Simulation summary

With RPBE, we obtain for S substituting for Al at the (211) twin boundary in θ-CuAl2 (one solute atom per 0.74 nm²) (remark: not checked against measurements; the solute relaxes over 1 Å off that site) an impurity segregation energy at the most favourable site with respect to a substitutional lattice site in bulk CuAl<sub>2</sub> (negative = exothermic) of -0.31 eV. Calculations on Al substituting for Cu at the coincidence interface of Al-terminated θ-CuAl2(001) with O-terminated α-quartz SiO2(0001) (1.08 nm² per antisite atom, 3:5 surface unit cells, rotation angle 15°, misfit strains of 3.5% and -0.4% taken up by SiO<sub>2</sub>) with RPBE (remark: not checked against measurements; an idealized interface, with no sites tried inside the SiO2; the partner has distorted) yield an impurity segregation energy at the most favourable site with respect to a substitutional lattice site in bulk CuAl<sub>2</sub> (negative = exothermic) of -0.16 eV.